Simulation summary

fluorinated wurtzite ZnO(10-10), with 11.9 F per nm², surface Zn atom (bonded to 2 O and F, and to F of the adsorbate; 2.6 Å below the adsorbate-free surface's top heavy atom) beside reacted MoF6 (split into F5MoO (with O from the slab, on Zn) and F (on Zn)), coverage 0.75 per nm² by PBEsol ΔSCF on r2SCAN+rVV10 geometries (remark: its lab check passed, but had no case like this; the surface is metastable, as it has a lower form; other products may be lower) → Zn 2p3/2 relative binding energy (substrate line set to zero) 0.53 eV
uncovered (111) face of rhodium, Zn atom (bonded to 3 Rh of the surface) of the adsorbed product of the step ZnEt* → Zn* + Et* (earlier: ZnEt2 dissociates at its bond to Et), surface concentration Γ = 1.01 nm⁻² by PBEsol ΔSCF on r2SCAN+rVV10 geometries (remark: not checked against measurements; the product may have lower forms) → work-function-corrected Zn 2p3/2 core-level shift relative to Zn bonded to 2 C in gaseous ZnEt2 (adsorbate-free surface Φ added) -2.03 eV